DFT results

Crystal & System & Functional & Pull-back force on SiH at 6.85 fs [eV/Å] & Pull-back force on SiH at 14.22 fs [eV/Å] & Pull-back force on SiH at 22.77 fs [eV/Å] & Pull-back force on SiH at 33.27 fs [eV/Å] & Pull-back force on SiH at 46.27 fs [eV/Å] & Pull-back force on SiH at 62.04 fs [eV/Å] \\
\hline
Si(100)-(2×1), with one NH2 and one H on each dimer, and every NH2 on the same side of the row & recoil ejection of SiH from the surface, single 9.659 eV recoil event, entire SiH fragment knocked perpendicularly away from the surface, initially held by 3 Si–Si bonds with its Si atom 2.28 Å lower than the highest atom, lateral cell area 1.18 nm², 0 K & r²SCAN molecular dynamics & 3.70 & 4.98 & 4.62 & 1.67 & 1.14 & 1.21 \\